HfBr4 on clean TiN(100) (not dissociated, surface concentration 0.86E14 cm-2) was studied in rev-vdW-DF2, where its minimum Hf-N distance between adsorbate Hf and surface N equals 2.04 Å.
Within rev-vdW-DF2, Hf/N-terminated HfN(100) with adsorbed Hf(HBr)(NH)Br (remark: the program warned about an electronic state) is found to have a nearest surface N distance from adsorbate Hf of 2.09 Å, a minimum Hf-Hf bond length between adsorbate and surface of 3.05 Å, a nearest surface Hf distance from adsorbate Br of 2.85 Å, a nearest surface Hf distance from adsorbate N of 2.13 Å, a maximum Hf-Br bond length within the adsorbate of 2.95 Å and a r(Br–H) within the adsorbate of 1.44 Å.
Within r2SCAN+rVV10, HfCl4 adsorbed on amorphous Si3N4 with 4.3 NH2 and 4.3 NH per nm² (coverage 0.86 per nm², intact) (remark: one small patch, and a learned potential made the glass; the surface is metastable, as it has a lower form) is found to have a minimum Hf-N distance between adsorbate Hf and surface N of 2.32 Å, a closest H···Cl hydrogen-bonding contact, surface N-H as donor of 2.37 Å and a largest-magnitude change in Hf-Cl bond length on adsorption (signed) of 0.151 Å.